Computed values

crystal  system  method  remark  electric quadrupole coupling constant C_Q of the O-17 nucleus [MHz]
glassy InGaZnO$_{4}$  O atom (bonded to 1 In and 3 Zn; to 1 In and 2 Zn without the defect; 2.89 Å from the defect) at interstitial H (charge -1; as a hydroxyl; nearest metals Zn at 2.2 Å, Zn at 2.4 Å, In at 2.8 Å, Ga at 2.9 Å and Zn at 3.1 Å)  HSE06 on r²SCAN geometries  such values missed their lab check; a learned potential made the glass; metals trap two of the electrons, and in HSE06 such forms are almost never as stable as charge +1; includes a lasting rearrangement of the glass; the sign means little, as η is near 1  2.40